crystal; space group; functional; result
BiPdSe; P3m1; r2SCAN meta-GGA; "per-atom electron population of the occupied Bi(6s) states 1.9; centroid of the occupied Bi 6s PDOS (E_F = 0) -10.73 eV; per-atom electron population of the occupied Bi(6p) states 2.8; centroid of the occupied Bi 6p PDOS (E_F = 0) -2.82 eV; per-atom electron population of the occupied Pd(4d) states 9.2; centroid of the occupied Pd 4d PDOS (E_F = 0) -3.00 eV"
K3Bi; P63cm; r2SCAN+rVV10; "per-atom electron population of the occupied K(3p) states 6.0; potassium 3p band centre (filled states only, valence band top at zero) -14.80 eV; per-atom electron population of the occupied Bi(6s) states 1.8; bismuth 6s band centre (filled states only, valence band top at zero) -8.94 eV; per-atom electron population of the occupied Bi(6p) states 4.7; bismuth 6p band centre (filled states only, valence band top at zero) -0.32 eV"
orthorhombic MnPd3Ge2; Pnma; r2SCAN meta-GGA; "per-atom electron population of the occupied Ge(4p) states 2.9; centroid of the occupied Ge 4p PDOS (E_F = 0) -4.23 eV"
tetragonal Sr4AgAu; P4/mmm; r2SCAN meta-GGA; "per-atom electron population of the occupied Ag(4d) states 9.9; centroid of the occupied Ag 4d PDOS (E_F = 0) -5.23 eV; per-atom electron population of the occupied Au(5d) states 9.9; centroid of the occupied Au 5d PDOS (E_F = 0) -4.80 eV"
tetragonal Cs3YF6; I4/mmm; r2SCAN meta-GGA; "per-atom electron population of the occupied Cs(5p) states 5.9; cesium 5p band centre (filled states only, valence band top at zero) -5.20 eV; per-atom electron population of the occupied Y(4d) states 1.0; yttrium 4d band centre (filled states only, valence band top at zero) -1.36 eV; per-atom electron population of the occupied F(2p) states 5.7; fluorine 2p band centre (filled states only, valence band top at zero) -0.82 eV"
hexagonal La2Si3O9; P6_3/m; r2SCAN meta-GGA; "per-atom electron population of the occupied O(2p) states 5.0; oxygen 2p band centre (filled states only, valence band top at zero) -2.27 eV"
orthorhombic Ce3ReN6; Cmc2_1; r2SCAN meta-GGA; "per-atom electron population of the occupied Ce(5d) states 1.5; centroid of the occupied Ce 5d PDOS (E_F = 0) -3.77 eV; per-atom electron population of the occupied Ce(4f) states 1.0; centroid of the occupied Ce 4f PDOS (E_F = 0) -1.71 eV; per-atom electron population of the occupied Re(5d) states 4.2; centroid of the occupied Re 5d PDOS (E_F = 0) -6.02 eV"
rhombohedral BaSe; R3m; r2SCAN+rVV10; "per-atom electron population of the occupied Ba(5p) states 6.0; barium 5p band centre (filled states only, valence band top at zero) -12.22 eV; per-atom electron population of the occupied Se(4p) states 5.5; selenium 4p band centre (filled states only, valence band top at zero) -0.99 eV"
orthorhombic K2PbO3; Cmc2_1; r2SCAN meta-GGA; "per-atom electron population of the occupied O(2p) states 5.0; oxygen 2p band centre (filled states only, valence band top at zero) -1.06 eV"
monoclinic Cs4Ti3S14; C2/c; r2SCAN+rVV10; "per-atom electron population of the occupied Cs(5p) states 6.0; cesium 5p band centre (filled states only, valence band top at zero) -7.87 eV; per-atom electron population of the occupied Ti(3d) states 2.7; titanium 3d band centre (filled states only, valence band top at zero) -2.32 eV; per-atom electron population of the occupied S(3p) states 4.5; sulfur 3p band centre (filled states only, valence band top at zero) -2.75 eV"
tau-Co23B6; -; r2SCAN meta-GGA; "per-atom electron population of the occupied Co(3d) states 7.8; centroid of the occupied Co 3d PDOS (E_F = 0) -2.72 eV; per-atom electron population of the occupied B(2p) states 2.9; centroid of the occupied B 2p PDOS (E_F = 0) -4.79 eV"
monoclinic AgCo(SeO4)2; C2/m; r2SCAN+U; "per-atom electron population of the occupied Ag(4d) states 9.4; silver 4d band centre (filled states only, valence band top at zero) -2.51 eV; per-atom electron population of the occupied Co(3d) states 7.1; cobalt 3d band centre (filled states only, valence band top at zero) -2.47 eV; per-atom electron population of the occupied Se(4p) states 1.4; selenium 4p band centre (filled states only, valence band top at zero) -6.19 eV"